Computed values

the gas-phase oxidative-addition reaction [Ir(acac)(CO)₂] + H₂S → [IrH(acac)(SH)(CO)₂] (acac: acetylacetonate) was studied in r2SCAN-D4//ωB97X-D3(BJ) (remark: the same calculation in ωB97M-V missed its lab check on transition metals' reaction enthalpies), where its ΔrH(298 K) equals -27.7 kJ mol⁻¹.
Within DFT-r2SCAN, an O vacancy holding one H (charge -1; with two electrons trapped on metals) in amorphous In-Ga-Zn oxide (In:Ga:Zn = 1:1:2) (remark: not checked against measurements; a learned potential made the glass; with the core hole its sign may differ; most sites may ionize in a larger cell; some sites include a lasting rearrangement of the glass; most sites are probably less stable than at charge +1) is found to have a spread (1σ) of the initial-state O 1s BE shift among 29 sites, each the average over O atoms within 4 Å of the defect, relative to the same atoms in the defect-free structure of 0.10 eV.
Si–O scission in SiO₂ by F⁻(aq) with NH₄⁺(aq) (cluster model: Si(OSiH₃)₃-OH) (associative reaction path, 1 M etchant as a preformed complex, 3 added explicit waters) was studied in r2SCAN-D4/SMD//B3LYP-D4 (remark: this method missed its lab check), where its overall free-energy barrier ΔG‡ (25 °C, largest climb from the reactants or any earlier minimum) equals 59.2 kJ mol⁻¹ and its log10(k_Eyring/s⁻¹) per bond at 25 °C with 1 mol/L pre-associated etchant equals 2.4.
An O atom (bonded to 3 Ga; 3.71 Å from the defect) at an O vacancy (charge 0; the missing O was bonded to 3 Ga; nearest metals Ga at 1.4 Å, Ga at 1.7 Å, Ga at 2.5 Å, Ga at 3.3 Å and Ga at 3.4 Å) in Ga₂O₃ with an amorphous structure was studied in DFT-r2SCAN (remark: not checked against measurements; a learned potential made the glass; with the core hole its sign may differ), where its initial-state O 1s core-level shift (CLS) from the mean O binding energy in the defect-free film equals 0.32 eV and its O 1s BE shift (initial state only, same atom, defective minus pristine) equals 0.06 eV.
The band of the bend of CH bonded to two C and two Mo (mixed with the C-C stretch of CH bonded to two C and Mo; the highest in wavenumber of 7 such; one mode per cell) at the reacting site before the step C5H5* + H* → CpH (earlier: CpH dissociates at a bond to H) on bare Mo(110) surface (simulation cell of 1.1 nm²) was studied in DFT-PBEsol (remark: such values missed their lab check in r2SCAN+rVV10), where its band position (harmonic approximation) equals 1306 cm⁻¹.
The etch step (*Ge)2(*GeH)Ge• + CCl4(g) → (*Ge)2(*GeH)GeCl + CCl3(g) (the dangling bond taking Cl from CCl4) on Ge(100)-(2×1), with one H on each dimer atom (1.28 nm² cell) was studied in r2SCAN+rVV10, where its Ge-Cl distance at the transition state (a bond that the reaction forms) equals 2.75 Å and its scissile Cl–C bond length in the transition structure equals 1.91 Å.
Within DFT-HSE06, La_Zr in zircon (ZrSiO₄) (spin state with total moment 2 μB for defect charge +1 and 1 μB for defect charge 0) (remark: such energies were too low in their lab check) is found to have an Eem for electron capture at q = +1 (vertical, if radiative) of 5.05 eV and a vertical valence-band-to-defect transition energy, initial charge +1 of 1.41 eV.
a regular O atom (as a self-trapping site) near the interface of amorphous Al2O3 on amorphous InGaZn4O7 (z = 1.8 Å into a-Al₂O₃ (z = 0 at interface 1), bonding neighbors: 2 Al) was studied in DFT-r2SCAN (remark: one site in one model; shallow levels aren't counted), where its charge state stable throughout the band gap of amorphous InGaZn₄O₇ equals 0.00 e.